Computed values

DFT-PBEsol gives AuSn8Sb (C222) an electronic density of states near the Fermi level (within about 0.2 eV) of 0.486 states/eV per atom.
AM05 gives La6MgInC2 (P4/mmm) an electronic density of states near the Fermi level (within about 0.2 eV) of 1.101 states/eV per atom.
DFT (r2SCAN) gives TaPtAl2 (I4/mmm) an electronic density of states near the Fermi level (within about 0.2 eV) of 0.531 states/eV per atom and an average Fermi velocity of 3.784 10⁵ m/s.
DFT-PBEsol gives Ag3Cd3Sn2 (Pmm2) (+2.25% shear strain between [001] and [100]) an electronic density of states near the Fermi level (within about 0.2 eV) of 0.320 states/eV per atom, an E(ε) − E(0) of 0.490 meV atom⁻¹ and a stress in shear of 0.355 GPa.
DFT (LDA) predicts that MoGeO4 (Cmmm) has an electronic density of states near the Fermi level (within about 0.2 eV) of 0.426 states/eV per atom, a VRH shear modulus G of 125.1 GPa, a Young's modulus E in the Hill approximation of 325.1 GPa, a Poisson's ratio (Hill) of 0.299, a longitudinal wave velocity of the polycrystalline aggregate of 8.209 km/s and a transverse wave speed cT in a polycrystalline solid of 4.393 km/s.
DFT-PBEsol predicts that Ni3Pd3In2 (R3m) (at 3 GPa) has an electronic density of states near the Fermi level (within about 0.2 eV) of 0.650 states/eV per atom.
PW91 predicts that CuZr (Cm) has an electronic density of states near the Fermi level (within about 0.2 eV) of 1.023 states/eV per atom.
DFT-PBE predicts that ZrWGe (Ima2) has an electronic density of states near the Fermi level (within about 0.2 eV) of 0.536 states/eV per atom.
DFT-PBEsol gives ThNi2Ge2 (P4/nmm) an electronic density of states near the Fermi level (within about 0.2 eV) of 0.480 states/eV per atom.
RPBE predicts that YPb3 (Pm-3m) (remark: doubtful) has an electronic density of states near the Fermi level (within about 0.2 eV) of 0.592 states/eV per atom and an average Fermi velocity of 5.648 10⁵ m/s.
DFT-PBEsol gives beta-tin elemental silicon an electronic density of states near the Fermi level (within about 0.2 eV) of 0.352 states/eV per atom and an average Fermi velocity of 12.64 10⁵ m/s.
WC gives AuCu2AsS4 (P-42m) an electronic density of states near the Fermi level (within about 0.2 eV) of 0.450 states/eV per atom.
DFT (r2SCAN) gives Ge2Cd2SeTe3 (Pmmm) (remark: doubtful) an electronic density of states near the Fermi level (within about 0.2 eV) of 0.140 states/eV per atom.
SCAN predicts that W2Mo (Fmmm) (+1.5% uniaxial strain along [010]) has an electronic density of states near the Fermi level (within about 0.2 eV) of 0.456 states/eV per atom and an average Fermi velocity of 7.996 10⁵ m/s.
DFT (r2SCAN) predicts that PdMn (Pm-3m) (on the lattice of NiMn) has an electronic density of states near the Fermi level (within about 0.2 eV) of 0.464 states/eV per atom, an average Fermi velocity of 6.675 10⁵ m/s, a spin polarization near EF of -43.67 % and a largest single-site spin moment (m_max) of 3.808 μ_B. In the lab, unstrained PdMn (CuAuI type, P4/mmm) shows an ordered moment of 4.4 μB (for Mn, 298 K, neutron diffraction).
WC predicts that CoPtNi2Si4 (Pm) has an electronic density of states near the Fermi level (within about 0.2 eV) of 0.295 states/eV per atom.
rev-vdW-DF2 predicts that In2Ga (P-62m) (remark: doubtful) has an electronic density of states near the Fermi level (within about 0.2 eV) of 0.431 states/eV per atom.
DFT-PBE predicts that W3Mo (P2/m) (+1.5% shear strain between [001] and [010]) (remark: doubtful: the differences between the cells may be largely numerical noise or rounding) has an electronic density of states near the Fermi level (within about 0.2 eV) of 0.471 states/eV per atom and an average Fermi velocity of 7.536 10⁵ m/s.
DFT-PBE gives Sc2Hf3C4P (R3m) an electronic density of states near the Fermi level (within about 0.2 eV) of 0.262 states/eV per atom.
DFT (r2SCAN) gives ZrCrN2 (P4/mmm) (on the lattice of ZrTiN2) an electronic density of states near the Fermi level (within about 0.2 eV) of 0.318 states/eV per atom, an average Fermi velocity of 6.031 10⁵ m/s, a spin polarization near EF of 40.03 % and a largest single-site spin moment (m_max) of 3.140 μ_B.
PBE+D3(BJ) gives CaHgBr3 (R3c) an electronic density of states near the Fermi level (within about 0.2 eV) of 0.467 states/eV per atom.
DFT-PBEsol predicts that an atomically thin sheet of AgGaSeTe has an electronic density of states near the Fermi level (within about 0.2 eV) of 0.923 states/eV per atom.
DFT-PBE predicts that NbCoSi2 (Pmmm) (on the lattice of HfCoSi2) has an electronic density of states near the Fermi level (within about 0.2 eV) of 0.787 states/eV per atom, an average Fermi velocity of 2.756 10⁵ m/s and a largest single-site spin moment (m_max) of 0.000 μ_B.
DFT (LDA) gives WMoRu5Ir (Amm2) (+3.6% shear strain between [100] and [001]) an electronic density of states near the Fermi level (within about 0.2 eV) of 0.871 states/eV per atom, an E(ε) − E(0) of 11.38 meV atom⁻¹ and a stress in shear of 7.242 GPa.
revTPSS predicts that NaCl-type yttrium monoarsenide has an electronic density of states near the Fermi level (within about 0.2 eV) of 0.110 states/eV per atom, a VRH shear modulus G of 54.64 GPa, a Young's modulus E in the Hill approximation of 133.3 GPa, a c11 of 195.8 GPa, a c12 of 21.16 GPa and a c44 of 39.55 GPa.
DFT-PBEsol gives MnVSi2 (P21) an electronic density of states near the Fermi level (within about 0.2 eV) of 0.799 states/eV per atom, a spin polarization near EF of 2.21 % and a largest single-site spin moment (m_max) of 0.692 μ_B.
SCAN gives NiCu (P-6m2) (remark: doubtful) an electronic density of states near the Fermi level (within about 0.2 eV) of 0.780 states/eV per atom.
WC gives Fe6PtNi (P4/mmm) an electronic density of states near the Fermi level (within about 0.2 eV) of 0.921 states/eV per atom, a spin polarization near EF of -59.28 % and a largest single-site spin moment (m_max) of 2.741 μ_B.
DFT-PBE predicts that ScGaP2 (R-3m) has an electronic density of states near the Fermi level (within about 0.2 eV) of 0.289 states/eV per atom and an average Fermi velocity of 5.021 10⁵ m/s.
DFT (r2SCAN) gives GaBNAs (P3m1) an electronic density of states near the Fermi level (within about 0.2 eV) of 0.201 states/eV per atom and an average Fermi velocity of 10.50 10⁵ m/s.
DFT-PBE gives FeNiN (P4/mmm) (+1.5% biaxial strain in the (001) plane, other dimensions held) an electronic density of states near the Fermi level (within about 0.2 eV) of 0.779 states/eV per atom, an average Fermi velocity of 2.550 10⁵ m/s, a spin polarization near EF of -11.82 %, a largest single-site spin moment (m_max) of 2.353 μ_B, an E(ε) − E(0) of 5.403 meV atom⁻¹ and an average in-plane normal stress (+ tensile, − compressive) of 6.656 GPa.
DFT (LDA) predicts that SrPbZrNbO6 (P4mm) (at 5 GPa) has an electronic density of states near the Fermi level (within about 0.2 eV) of 0.348 states/eV per atom.